First-principles data

We ran r²SCAN on GaAs (F-43m) with S on 1.56% of the As sites (3.4×10²⁰ cm⁻³) (periodic array of neutral dopants, at the undoped r2SCAN lattice, no spin-orbit coupling) (remark: not checked against measurements) and found that its dopant scattering potential for electrons (rms matrix element times cell volume, between states 0.96 Å⁻¹ apart and 0.43 eV from the band edge) is 160 eV Å³.
When iridium incorporated on the silicon sublattice (IrSi) in alpha-quartz SiO$_{2}$ (charge 0, spin 3/2, about C1 symmetry, nucleus: Ir with 4 O at 1.84 to 1.86 Å, part of the defect and with the most spin) is calculated with r2SCAN on HSE06 geometries, the net spin on the atom (in its Voronoi cell) is 1.831 electrons.
We ran r²SCAN on a Zn atom (bonded to 4 O; 3.34 Å from the defect) at an O vacancy holding one H (charge -1; as H on metal; the missing O was bonded to 1 In, 1 Ga and 2 Zn; nearest metals Zn at 1.9 Å, Ga at 1.9 Å, In at 2.2 Å, Zn at 2.3 Å and Zn at 3.4 Å) in amorphous In-Ga-Zn-O (In:Ga:Zn = 5:1:6) (remark: not checked against measurements; a learned potential made the glass; it may ionize in a larger cell; metals trap two of the electrons, and in HSE06 such forms are almost never as stable as charge +1; without the cell's charged background, about 0.2 eV higher per unit of positive charge; with the core hole its sign may differ) and found that its initial-state Zn 1s binding-energy shift (relative to its element's mean in the defect-free film) is 0.09 eV and its initial-state Zn 1s binding-energy shift (relative to the same atom without the defect) is 0.10 eV.
We ran r²SCAN on an In atom (bonded to 5 O; to 6 O without the defect; 2.45 Å from the defect) at interstitial H (charge -1; as a hydroxyl; nearest metals Ga at 2.3 Å, In at 2.4 Å, In at 2.6 Å, Zn at 2.7 Å and In at 2.7 Å) in amorphous In-Ga-Zn-O (In:Ga:Zn = 4:1:1) (remark: such values missed their lab check, which had only other elements; a learned potential made the glass; metals trap two of the electrons, and in HSE06 such forms are almost never as stable as charge +1) and found that its quadrupole coupling C_Q of ¹¹⁵In is 139 MHz and its field-gradient asymmetry η is 0.33.
We ran RPBE at r2SCAN's lattice on niobium incorporated on the hafnium sublattice complexed with silicon incorporated on the hafnium sublattice (NbHf–SiHf) in monoclinic HfO$_{2}$ (charge +1, C1 symmetry, local vibrational mode: the 2nd highest of 2, mainly a stretch of O-Si) (remark: its lab check passed, but had no case like this; may lie within the host's longitudinal optical band) and found that its harmonic wavenumber is 837 cm-1.
When polar orthorhombic (Pca21) Hf0.5Zr0.5O2 with Ti on 6.25% of the cation sites ((111) film at -3% biaxial strain, one quasi-random Hf15Zr15Ti2O64 cell, single domain, axis 1 the long one and 3 along the polarization as counted from fluorite) is calculated with GGA-PBEsol (remark: not checked against measurements), the elastic constant C44 is 87 GPa, the elastic constant C55 is 97 GPa and the elastic constant C66 is 136 GPa.
When dissociative electron attachment to gas-phase Mo(SiH$_{3}$)F$_{5}$ yielding Mo(SiH$_{3}$)F$_{4}$⁻ + F is calculated with r2SCAN-D4//ωB97X-D3(BJ) (remark: not checked against measurements), the thermochemical threshold energy at 0 K is 0.81 eV.
When wz-GaN with a cation-site La concentration of 4.17% (fully relaxed, single Ga$_{46}$La$_{2}$N$_{48}$ SQS) is calculated with r2SCAN+rVV10, the mean Bader charge of Ga is 1.66 e, the mean Bader charge of La is 1.85 e and the mean Bader charge of N is -1.67 e.
We ran rev-vdW-DF2 on Ta(NtBu)(NEt2)3 adsorbed on bare Ir(111) (coverage 0.63 per nm², intact) (remark: the same calculation in r2SCAN+rVV10 missed its lab check) and found that its adsorption energy (negative if bound) is -2.43 eV.
We ran r2SCAN+rVV10 on an m-ZrO$_{2}$ (001) slab in vacuum (P21/c, 6 cation layers) (1 O replaced by NH on each surface per 27 Å² cell) (remark: not checked against measurements; sensitive to the arrangement of H; the k-mesh can miss a band edge) and found that its electron affinity (from the bulk band edge, mean of both faces) is 2.50 eV.
When 4H-SiC (P63mc) doped with tin to 3.0×10²¹ cm⁻³ (6.25% of the silicon sites) (r2SCAN cell dimensions of the dopant-free crystal, periodic neutral dopants, h site 4-fold coordinated by C, local point group 3m, spin-orbit effects excluded) is calculated with HSE06 on r2SCAN geometries (remark: not checked against measurements; another form is close in energy, and other methods may prefer it), the shift of the valence band edge on doping (aligned at the host's cores) is 0.142 eV, the spectral weight kept by the valence band edge is 75 %, the share of the valence band edge on Sn is 11 %, the shift of the conduction band edge on doping (aligned at the host's cores) is 0.078 eV, the spectral weight kept by the conduction band edge is 95 % and the share of the conduction band edge on Sn is 4.6 %.
When Fe on Si's site in 3C-SiC (F-43m) (neutral) is calculated with r²SCAN, the distance from Fe to C (the 4 nearest C) is 1.90 Å and the stretching force constant between Fe and C (the 4 nearest C) is 9.5 eV/Å².
We ran binary-encounter-Bethe (BEB) theory on Hartree-Fock orbitals with an ωB97M-V threshold on gaseous ZnMe(OCH2CF3) (name: methyl(2,2,2-trifluoroethoxo)zinc) (remark: not checked against measurements) and found that its peak total electron-impact ionization cross section is 13.1 Å² and its electron energy at the peak of the ionization cross section is 101 eV.
When the gas-phase reaction SiCl(CH$_{3}$)$_{3}$ + CH$_{3}$OH → Si(CH$_{3}$)$_{3}$(OCH$_{3}$) + HCl is calculated with CCSD(T)//ωB97X-D3(BJ) (remark: the same calculation in ωB97M-V missed its lab check on activation energies), the activation enthalpy at 298 K (from separated reactants, singlet path) is 94.5 kJ/mol.
When a C atom (in C4HF5, which has no bond to the surface; bonded to 2 C and F) of reacted hexafluorobutadiene (split into C4HF5 (with H from the slab, with no bond to the surface) and HF (with H from the slab, with no bond to the surface)) on O/TiN(111) (1 ML in bulk-continuation N sites, 1/3 of the O present as OH) (adsorption density 1.08 nm⁻²) is calculated with RPBE ΔSCF on r2SCAN+rVV10 geometries (remark: not checked against measurements; an idealized termination; other products may be lower; a charge-transfer final state, so the main line may lie higher), the core-level C 1s binding-energy shift (relative to C bonded to 2 C and F in gaseous C4F6, after adding the adsorbate-free surface's work function) is -3.34 eV.
When the reaction RuCpEt(CO)2 → C9H9O2Ru* + H* (by C-H scission; RuCpEt(CO)2 = dicarbonyl(cyclopentadienyl)(ethyl)ruthenium) at a full inhibitor layer of acetylacetone (enol) (bound by Hacac → C5H7O2* + ½ H2; 2.5 per nm²), less one molecule per cell, on bare Ru(0001) (1.57 nm² cell, gas at 10 Pa) is calculated with transition-state theory on rev-vdW-DF2//r2SCAN+rVV10 (remark: not checked against measurements; with estimated vibrations), the Arrhenius activation energy of the reaction from the adsorbed state (250 °C) is 0.21 eV, the log10 of the rate constant of the reaction from the adsorbed state in s⁻¹ (250 °C) is 9.0, the log10 of the reverse rate constant in s⁻¹ (250 °C) is 8.0 and the log10 of the reaction probability per collision (250 °C) is -2.8.
We ran RPBE on interstitial O at an asymmetric Σ75 (3 -4 0)/(2 -11 10) GB in fcc Cu, 52.2° (ML-potential energy ranking 3 of 96 (1 = lowest energy), solute loading 1.04 atoms per nm²) (remark: not checked against measurements; may depend on the cell's size) and found that its segregation energy from its most stable site in bulk Cu (negative if bound) is -0.96 eV.
We ran r2SCAN+rVV10 on a single Mo adatom at a close-packed step, with W in every second site of its edge, of Mo(110) (remark: this method missed its lab check on metal adatoms; the slab's magnetism may be an artefact; the added element's arrangement is assumed) and found that its adsorption energy at the step's foot, from the free atom (negative if bound) is -5.519 eV.
We ran scalar-relativistic r2SCAN on a pair of neutral Mo and Sb atoms in vacuum (lab energies for Mo on stationary Sb, classical scattering off the repulsive wall of the lowest electronic state found) (remark: not checked against measurements) and found that its nuclear stopping cross section (at 179 eV) is 484 eV Å², its nuclear stopping cross section (at 536 eV) is 906 eV Å², its nuclear stopping cross section (at 1788 eV) is 1660 eV Å² and its nuclear stopping cross section (at 5364 eV) is 2720 eV Å².
When the reaction Si-H* + MoOCl4 → Si-MoOCl3* + HCl (ligand exchange on a hydrogen-ended surface) on 2×1-reconstructed Si(100) with each dimer atom terminated by one H (1.18 nm² simulation cell) is calculated with rev-vdW-DF2//r2SCAN+rVV10 (remark: not checked against measurements; a higher saddle may lie on the way; a more strongly bound state lies off this path; the path was followed in a higher electronic state), the activation barrier (from the adsorbed state) is 1.06 eV and the overall barrier (largest rise from any state to a later one, desorption included) is 1.06 eV.
When the reaction O-AlMeCl* + H2O → O-AlCl(OH)* + CH4 (co-reactant's ligand exchange; following O-H* + AlMe2Cl → O-AlMeCl* + CH4; the grafted Al is bonded to one O and one OH of the surface) on amorphous InGaZnO$_{4}$ with a surface OH concentration of 6.9 per nm² (1.16 nm² simulation cell) is calculated with HSE06-D3(BJ)//r2SCAN+rVV10 (remark: r2SCAN+rVV10 missed its lab check on barriers; a higher saddle may lie on the way; one patch of a glass that a learned potential made; other bonds change too; the barrier may be largely the molecule's release from another site), the activation barrier (from the adsorbed state) is 1.29 eV, the transition-state energy (relative to the separated reactants) is 0.48 eV, the reverse barrier (from the adsorbed products) is 2.11 eV and the overall barrier (largest rise from any state to a later one, desorption included) is 1.29 eV.
When interfacial Cl in the Cu(111)/Ti-TiN(111) coincidence interface (Ti-terminated TiN) (0.66 nm² of interface per solute atom, surface cell ratio 4:3, relative rotation 30°, residual TiN strain -2.4% / -2.4%) is calculated with GGA-PBEsol (remark: not checked against measurements; an idealized interface, with no sites tried inside the TiN), the segregation energy from a substitutional site in bulk Cu (negative if bound) (most stable site) is -1.09 eV.
When interstitial H in amorphous Ga-Zn oxide (Ga:Zn = 5:1) (charge +1, as a hydroxyl whose O is bonded to Ga at 1.90 Å, Ga at 2.04 Å, with the next O 1.88 Å from H) is calculated with r²SCAN (remark: a learned potential made the glass; this method's wavenumbers just missed their lab check), the harmonic O-H stretch wavenumber is 3408 cm-1, the O-H bond length is 0.982 Å and the Bader charge of H is 0.60 e.
When the reaction Al* + 3 F* + 3 HCl(g) → Al vacancy + AlCl3(g) + 3 HF(g) at a top Al atom (originally bonded to 5 F) on surface site with coordination number 5 on α-AlF$_{3}$(01-12) (in-plane supercell area: 1.92 nm2) is calculated with r2SCAN+rVV10 (remark: this method missed its lab check on which materials etch), the overall reaction energy per atom removed is 6.37 eV.
When a Zn atom (bonded to 4 O; 3.08 Å from the defect) at an O vacancy (charge +2; the missing O was bonded to 2 Ga and 1 Zn; nearest metals Ga at 1.9 Å, Ga at 2.0 Å, Zn at 2.2 Å, Zn at 3.1 Å and Ga at 3.2 Å) in amorphous gallium-zinc oxide (1:1 Ga:Zn) is calculated with r²SCAN (remark: such values missed their lab check; a learned potential made the glass; the sign means little, as η is near 1), the quadrupole coupling C_Q of ⁶⁷Zn is -24.2 MHz and the field-gradient asymmetry η is 0.90.
When an interstitial hydrogen atom complexed with an interstitial hydrogen atom ($\mathrm{H_{i}}$–$\mathrm{H_{i}}$) in A-type La$_{2}$O$_{3}$ (ground-state structure at each charge state q) is calculated with HSE (remark: not checked against measurements), the change in formation energy at a hydrostatic volume change of -1.5% (charge +2, Fermi level at the valence band top) is 199 meV, the change in formation energy at a hydrostatic volume change of +1.5% (charge +2, Fermi level at the valence band top) is -199 meV, the change in formation energy at -2% biaxial strain in the (001) plane (charge +2, Fermi level at the valence band top) is 246 meV, the change in formation energy at +2% biaxial strain in the (001) plane (charge +2, Fermi level at the valence band top) is -52 meV, the change in formation energy at -1% strain under uniaxial stress along [100] in the most favourable orientation (charge +2, Fermi level at the valence band top) is 70 meV and the change in formation energy at +1% strain under uniaxial stress along [100] in the most favourable orientation (charge +2, Fermi level at the valence band top) is 8 meV.
We ran LAK ΔSCF on r2SCAN geometries on an O atom (neighbours In at 2.09 Å (which has 5 O), In at 2.16 Å (6 O), Zn at 2.33 Å (5 O), In at 2.38 Å (6 O); 2.59 Å from the defect) at interstitial H (charge -1; as H on metal; nearest metals Ga at 1.6 Å, Zn at 2.4 Å, In at 2.7 Å, In at 3.3 Å and In at 3.3 Å) in amorphous In-Ga-Zn-O (In:Ga:Zn = 2:1:1) (remark: not checked against measurements; a learned potential made the glass; usually not the lowest form at this charge; without the cell's charged background, about 0.2 eV higher per unit of positive charge) and found that its core-level O 1s binding-energy shift (relative to its element's mean in the defect-free film) is -0.98 eV.
When a Zn atom (bonded to 4 O; 2.89 Å from the defect) at interstitial H (charge +1; as a hydroxyl; nearest metals Zn at 2.5 Å, Zn at 2.5 Å, Zn at 2.7 Å, Zn at 2.9 Å and Zn at 3.2 Å) in amorphous gallium-zinc oxide (1:2 Ga:Zn) is calculated with r²SCAN (remark: not checked against measurements; a learned potential made the glass; includes a lasting rearrangement of the glass; without the cell's charged background, about 0.2 eV higher per unit of positive charge; with the core hole its sign may differ), the initial-state Zn 1s binding-energy shift (relative to its element's mean in the defect-free film) is 0.12 eV and the initial-state Zn 1s binding-energy shift (relative to the same atom without the defect) is 0.16 eV.
We ran optB88-vdW//r2SCAN+rVV10 on the reaction SiMe3(NMe2) → C5H14NSi* + H* (by C-H scission; SiMe3(NMe2) = (dimethylamino)trimethylsilane) on disordered RuO2 layer on Ru(0001), with 3.8 OH per nm² (a model of ruthenium's native oxide) (1.57 nm² cell) (remark: r2SCAN+rVV10 missed its lab check on barriers; its electronic state is in doubt; one patch of a glass that a learned potential made) and found that its transition-state energy (relative to the separated reactants) is -0.32 eV.
When anatase TiO2 with 4 Mg for Ti and 8 Ta for Ti in 12 formula units (lowest arrangement found, stress-free, space group P-1, the ideal anatase cell's axes a ≤ b) is calculated with PBEsol on r2SCAN+rVV10 geometries (remark: this method missed its lab check), the optical permittivity along a is 4.39, the optical permittivity along b is 4.57 and the optical permittivity along c is 4.17.
We ran HSE06 on r2SCAN geometries on an O atom (neighbours Ga at 1.87 Å (which has 4 O), Ga at 1.88 Å (4 O), Zn at 2.07 Å (4 O); 3.44 Å from the defect) at interstitial H (charge -1; as H on metal; nearest metals Zn at 1.6 Å, Ga at 2.4 Å, Zn at 2.8 Å, Zn at 2.9 Å and Zn at 3.0 Å) in amorphous In-Ga-Zn oxide (In:Ga:Zn = 1:3:6) (remark: such values missed their lab check; a learned potential made the glass; usually not the lowest form at this charge) and found that its quadrupole coupling C_Q of ¹⁷O is 3.81 MHz and its field-gradient asymmetry η is 0.57.
When H_i near the a-Al$_{2}$O$_{3}$/a-InGaZn$_{4}$O$_{7}$ interface (3.9 Å from interface 2 in a-InGaZn$_{4}$O$_{7}$, bonded to 1 O for q = +1 and to 1 In + 1 Zn for q = -1) is calculated with r²SCAN (remark: one site in one model; includes a wider rearrangement of the stack; its depth differs with its charge; the same calculation in HSE06 missed its lab check), the effective correlation energy U (charge 0) is -3.15 eV.